Simulation summary

At the DFT-r2SCAN level, VNb<sub>2</sub>HfN<sub>4</sub> (space group P3m1) shows a density of states within about 0.2 eV of the Fermi level of 0.233 states/eV per atom.

At the DFT-PBEsol level, alpha-IrV (ε_[010] = -2.4%, uniaxial) shows a density of states within about 0.2 eV of the Fermi level of 0.688 states/eV per atom, a mean Fermi velocity of 2.896 10⁵ m/s, an energy relative to the unstrained cell of 6.974 meV/atom and a uniaxial stress, positive in tension of -6.883 GPa.